{"compound": "Zn4GeTe5", "space_group": "No. 156", "method": "r2SCAN+rVV10", "E_form [eV/atom]": -0.42}
{"compound": "scheelite-type yttrium vanadate", "method": "r2SCAN meta-GGA", "E_form [eV/atom]": -3.27}
{"compound": "Ba23Sr6ZnO30", "space_group": "P1", "method": "PBE0", "E_form [eV/atom]": -2.57}
{"compound": "Y15Zr2N19", "space_group": "No. 123", "method": "r2SCAN meta-GGA", "E_form [eV/atom]": -1.82}
{"compound": "Na2Sn(OH)6 (disodium tin hexahydroxide)", "space_group": "No. 148", "method": "r2SCAN+rVV10", "E_form [eV/atom]": -1.46}
{"compound": "CdIn3As3Te", "space_group": "No. 160", "method": "r2SCAN+rVV10", "E_form [eV/atom]": -0.35}
{"compound": "TiVC2", "space_group": "No. 194", "method": "r2SCAN meta-GGA", "E_form [eV/atom]": -0.71}
{"compound": "MgPt2Sn3", "space_group": "P-4m2", "method": "r2SCAN meta-GGA", "E_form [eV/atom]": -0.61}